Calculated properties

* 2H-AlN, Li_Al-Mg_Al, charge 0, spin 3/2, about Cs symmetry, nucleus: Al with 4 N at 1.86 to 1.89 Å, 1.86 Å from the atom with the most spin, mean of 2 alike: PBEsol on HSE06 geometries (remark: the isotropic part lacks core polarization) isotropic ²⁷Al HFCC -7.82 MHz, b(²⁷Al) = (A∥ − A_iso)/2 0.55 MHz
* alpha-Al2O3, C_Al-Hf_Al, charge +1, spin 1/2, about C3 symmetry, nucleus: Al with 6 O at 1.77 to 2.21 Å, 3.0 Å from the atom with the most spin, mean of 3 alike: r²SCAN on HSE06 geometries (remark: this charge is never the stable one; the isotropic part lacks core polarization) isotropic ²⁷Al HFCC 6.76 MHz, b(²⁷Al) = (A∥ − A_iso)/2 1.13 MHz